Simulation summary

Q: What does HSE06 give for O_P in B3 AlP (charge +1, O relaxed off the site)?
A: The oxygen–aluminum separation (3 closest Al atoms neighbouring O or its initial position) is 1.93 Å, the O–Al stretching force constant for the 3 nearest Al atoms among the neighbors of O and of its initial site is 3.3 eV/Å², the 4th shortest O···Al contact distance among Al atoms adjacent to O or to its initial position is 3.44 Å and the stretching constant k(O–Al) for the 4th nearest Al among atoms neighboring O or its starting site is -0.7 eV/Å².

Task: estimate the r²SCAN result for alpha-Al2O3 (space group R-3c, no. 167).
Answer: O-Al bond length (2 nearest Al atoms) 1.85 Å, k_stretch(O–Al) for the 2 nearest Al atoms 6.7 eV/Å², distance from O to each of its 3rd to 4th closest Al neighbors 1.97 Å and O–Al stretching force constant for the 3rd to 4th nearest Al atoms 1.5 eV/Å²